Computed values

Formula; System; Method; Remark; Result
H2O2/CoSi2(111), clean surface, Si-Co-Si trilayer termination; coverage 0.91 per nm², reacted: split into OH (on Si) and OH (on Co and Si), 1 O-O bond opened; r2SCAN+rVV10; "not checked against measurements; other products may be lower"; adsorption energy with surface reaction, referenced to the gas-phase molecule (exothermic negative) -5.66 eV
AlHMe2 adsorbed on bare Rh(111); coverage 1.01 per nm², reacted: split into AlC2H6 (on Rh) and H (on Rh), 1 Al-H bond opened; rev-vdW-DF2; "the same calculation in r2SCAN+rVV10 missed its lab check; counts from the monomer, though the vapour can be largely dimers; other products may be lower"; adsorption energy with surface reaction, referenced to the gas-phase molecule (exothermic negative) -3.12 eV
atomic O adsorbed on diamond(100)-(2×1), with one H on each dimer atom; coverage 0.99 per nm², reacted: OH (with H from the surface, on C); rev-vdW-DF2//r2SCAN+rVV10; not checked against measurements; "adsorption energy with surface reaction, referenced to the gas-phase molecule (exothermic negative) -4.76 eV; reactive adsorption energy (against half a free O2 molecule) -1.68 eV"
OH on pristine TiN(111) with an outermost Ti layer; coverage 1.08 per nm², reacted: split into O (on Ti) and H (on Ti), 1 O-H bond opened; vdW-DF2; "the same calculation in r2SCAN+rVV10 missed its lab check; other products may be lower"; adsorption energy with surface reaction, referenced to the gas-phase molecule (exothermic negative) -7.50 eV